Computed values

With HSE06+D3(BJ)//r2SCAN+rVV10, we obtain for a 2-atom Mo cluster on α-cristobalite SiO2(101) with 2.4 OSiMe3 and 2.4 OH per nm² (lowest form found, unreacted with the surface) (remark: the same calculation in r2SCAN+rVV10 missed its lab check; may include a change of the surface itself; an atom lies within the surface; rests on an intact structure that is metastable against reacting with the surface) an Eb/n relative to isolated gas-phase atoms (positive = bound) of 1.76 eV.
With HSE06+D3(BJ)//r2SCAN+rVV10, we obtain for Cu_4/Ge(100)-p(2×2), clean, asymmetric dimers (lowest-energy isomer identified, without surface reaction) (remark: the same calculation in r2SCAN+rVV10 missed its lab check) an Eb/n relative to isolated gas-phase atoms (positive = bound) of 2.93 eV and a fragmentation energy into adsorbed clusters of 2 and 2 atoms of -0.21 eV.
With rev-vdW-DF2, we obtain for a cluster of 5 Ni atoms on a 1L h-BN sheet (lowest-energy isomer identified, without surface reaction) (remark: the same calculation in r2SCAN+rVV10 missed its lab check; the program warned about an electronic state) an Eb/n relative to isolated gas-phase atoms (positive = bound) of 2.72 eV.
Calculations on a 3-atom platinum nucleus on the clean GaN(10-10) surface (lowest-energy isomer identified, without surface reaction) with rev-vdW-DF2 (remark: the same calculation in r2SCAN+rVV10 missed its lab check; the program warned about an electronic state) yield an Eb/n relative to isolated gas-phase atoms (positive = bound) of 4.51 eV.
Calculations on Bi5/H-Si(111), with one H on every top Si atom (lowest-energy isomer identified, without surface reaction) with rev-vdW-DF2 (remark: the same calculation in r2SCAN+rVV10 missed its lab check) yield an Eb/n relative to isolated gas-phase atoms (positive = bound) of 2.23 eV and a fragmentation energy into adsorbed clusters of 3 and 2 atoms of 2.25 eV.
Calculations on a 3-atom niobium nucleus on the clean TiN(100) surface (lowest-energy isomer identified, without surface reaction) with GGA-PBEsol (remark: the same calculation in r2SCAN+rVV10 missed its lab check; the program warned about an electronic state) yield an Eb/n relative to isolated gas-phase atoms (positive = bound) of 5.64 eV.
With HSE06+D3(BJ)//r2SCAN+rVV10, we obtain for Au6 cluster on freestanding monolayer MoS₂ with one in 16 top S atoms missing (lowest-energy isomer identified, without surface reaction) (remark: the same calculation in r2SCAN+rVV10 missed its lab check) an Eb/n relative to isolated gas-phase atoms (positive = bound) of 2.59 eV.
With HSE06+D3(BJ)//r2SCAN+rVV10, we obtain for the clean m-HfO₂(-111) surface with an adsorbed Co_2 cluster (lowest-energy isomer identified, without surface reaction) (remark: the same calculation in r2SCAN+rVV10 missed its lab check) an Eb/n relative to isolated gas-phase atoms (positive = bound) of 2.13 eV.
With GGA-PBEsol, we obtain for a supported cluster of 6 platinum atoms on bare β-Si₃N₄(0001) (lowest-energy isomer identified, without surface reaction) (remark: the same calculation in r2SCAN+rVV10 missed its lab check; the program warned about an electronic state; the surface is metastable, as it has a lower form; the flat form isn't level) an Eb/n relative to isolated gas-phase atoms (positive = bound) of 5.97 eV.
Calculations on Pt_6 cluster supported on a WS₂ monolayer (lowest-energy isomer identified, without surface reaction) with rev-vdW-DF2 (remark: the same calculation in r2SCAN+rVV10 missed its lab check; the program warned about an electronic state) yield an Eb/n relative to isolated gas-phase atoms (positive = bound) of 4.04 eV.
With GGA-PBEsol, we obtain for a 6-atom Pt cluster on W(110) (lowest form found, unreacted with the surface) (remark: the same calculation in r2SCAN+rVV10 missed its lab check; the program warned about an electronic state) an Eb/n relative to isolated gas-phase atoms (positive = bound) of 7.31 eV.
Calculations on a 2-atom Pt cluster on bare θ-TaN(0001), ending in Ta (lowest form found, unreacted with the surface) with GGA-PBEsol (remark: the same calculation in r2SCAN+rVV10 missed its lab check; the program warned about an electronic state) yield an Eb/n relative to isolated gas-phase atoms (positive = bound) of 7.67 eV.
Calculations on a 6-atom Pt cluster on Cu(100) (lowest form found, unreacted with the surface) with GGA-PBEsol (remark: the same calculation in r2SCAN+rVV10 missed its lab check; a larger cell may hold a lower, longer shape; rests on an intact structure that is metastable against reacting with the surface; the program warned about an electronic state) yield an Eb/n relative to isolated gas-phase atoms (positive = bound) of 6.01 eV.
With rev-vdW-DF2, we obtain for Nb_6 cluster supported on a WSe₂ monolayer (lowest-energy isomer identified, without surface reaction) (remark: the same calculation in r2SCAN+rVV10 missed its lab check; the program warned about an electronic state) an Eb/n relative to isolated gas-phase atoms (positive = bound) of 4.94 eV.
With GGA-PBEsol, we obtain for a 3-atom Pt cluster on Ru(0001) (lowest form found, unreacted with the surface) (remark: the same calculation in r2SCAN+rVV10 missed its lab check; the program warned about an electronic state) an Eb/n relative to isolated gas-phase atoms (positive = bound) of 6.14 eV.
With GGA-PBEsol, we obtain for adsorbed Pt cluster of size n = 6 on Ta(110) (lowest-energy isomer identified, without surface reaction) (remark: the same calculation in r2SCAN+rVV10 missed its lab check; the program warned about an electronic state) an Eb/n relative to isolated gas-phase atoms (positive = bound) of 7.70 eV.